{"compound": "antiparallel bilayer of CdI2-type PbCl2 on InSe with its upper layer shifted 7/12 of the cell's long diagonal from AbbA AcB stacking", "system": "sites lettered from the bottom, anions in capitals, strained to a common lattice, AbbA BaC is at 1/3", "method": "r²SCAN+rVV10", "remark": "not checked against measurements", "energy with respect to the AbbA BaC stacking configuration [meV per unit cell]": 14.72, "interlayer separation measured between the facing planes of atoms [Å]": 3.088, "potential step (top vacuum minus bottom vacuum) [mV]": 66.6}
{"compound": "antiparallel SnS2/GaS heterobilayer with AbbA CbA stacking (SnS2 on top)", "system": "site order bottom to top, uppercase = anion, coherently strained layers", "method": "rev-vdW-DF2", "remark": "not checked against measurements; sensitive to the choice of valence shells", "energy with respect to the AbbA BaC stacking configuration [meV per unit cell]": -3.18, "interlayer separation measured between the facing planes of atoms [Å]": 3.018}
{"compound": "antiparallel bilayer of PtS2 on GaS midway between AbbA BaC and AbbA CbA stacking", "system": "site order bottom to top, uppercase = anion, coherently strained layers", "method": "optB86b-vdW", "remark": "not checked against measurements; sensitive to the choice of valence shells", "energy with respect to the AbbA BaC stacking configuration [meV per unit cell]": 12.46, "interlayer separation measured between the facing planes of atoms [Å]": 3.128}
{"compound": "antiparallel bilayer of CdI2-type CaCl2 on InSe midway between AbbA BaC and AbbA CbA stacking", "system": "site order bottom to top, uppercase = anion, coherently strained layers", "method": "HSE06-D3(BJ) on r²SCAN+rVV10 geometries", "remark": "not checked against measurements; sensitive to the layer spacing, which this method didn't relax", "energy with respect to the AbbA BaC stacking configuration [meV per unit cell]": 25.49}
{"compound": "antiparallel PtSe2/GaSe heterobilayer with AbbA CbA stacking (PtSe2 on top)", "system": "site order bottom to top, uppercase = anion, coherently strained layers", "method": "HSE06-D3(BJ) on r²SCAN+rVV10 geometries", "remark": "not checked against measurements; sensitive to the layer spacing, which this method didn't relax", "energy with respect to the AbbA BaC stacking configuration [meV per unit cell]": -13.38}
{"compound": "an antiparallel bilayer of SnSe2 on GaSe in AbbA AcB stacking", "system": "sites lettered from the bottom, anions in capitals, strained to a common lattice", "method": "r²SCAN+rVV10", "remark": "not checked against measurements", "energy with respect to the AbbA BaC stacking configuration [meV per unit cell]": 71.24, "interlayer separation measured between the facing planes of atoms [Å]": 3.912, "potential step (top vacuum minus bottom vacuum) [mV]": -31.9}
{"compound": "antiparallel ZrS2/GaSe heterobilayer with AbbA CbA stacking (ZrS2 on top)", "system": "site order bottom to top, uppercase = anion, coherently strained layers", "method": "optB86b-vdW", "remark": "not checked against measurements; sensitive to the choice of valence shells", "energy with respect to the AbbA BaC stacking configuration [meV per unit cell]": -15.81, "interlayer separation measured between the facing planes of atoms [Å]": 3.037}
{"compound": "antiparallel HfS2/GaS heterobilayer with AbbA CbA stacking (HfS2 on top)", "system": "site order bottom to top, uppercase = anion, coherently strained layers", "method": "r²SCAN+rVV10", "remark": "not checked against measurements", "energy with respect to the AbbA BaC stacking configuration [meV per unit cell]": -10.35, "interlayer separation measured between the facing planes of atoms [Å]": 3.078, "potential step (top vacuum minus bottom vacuum) [mV]": -29.3, "rigid-layer shear mode frequency [cm^-1]": 16.7, "rigid-layer LBM frequency [cm^-1]": 30.6, "interlayer electron transfer (bottom to top) [×10¹² cm⁻²]": 0.53}
{"compound": "an antiparallel bilayer of HfSe2 on GaSe midway between AbbA BaC and AbbA CbA stacking", "system": "sites lettered from the bottom, anions in capitals, strained to a common lattice", "method": "rev-vdW-DF2", "remark": "not checked against measurements; sensitive to the choice of valence shells", "energy with respect to the AbbA BaC stacking configuration [meV per unit cell]": 5.71, "interlayer separation measured between the facing planes of atoms [Å]": 3.248}